formula; symmetry; system; method; ionization potential [eV]
2H-YCuO2(11-20) surface; P6_3/mmc, no. 194; 8.8 Å slab; r²SCAN; 3.8
GeTe2; I-42d; (110) surface, 20.5 Å film; r²SCAN; 5.0